Q: What does r²SCAN ΔSCF on r²SCAN+rVV10 geometries give for an O atom (bonded to C, and to Zn of the surface) of intact adsorbed Mo(CO)6 on pristine surface of amorphous InGaZnO$_4$ (at a coverage of 0.86/nm²) (remark: not checked against measurements; one small patch, and a learned potential made the glass)?
A: The core-level O 1s binding-energy shift (relative to O bonded to C in gaseous hexacarbonylmolybdenum) is -0.07 eV, the initial-state part of the O 1s shift (relative to O bonded to C in gaseous hexacarbonylmolybdenum) is 1.03 eV and the final-state (screening) part of the O 1s shift (relative to O bonded to C in gaseous hexacarbonylmolybdenum) is -1.10 eV.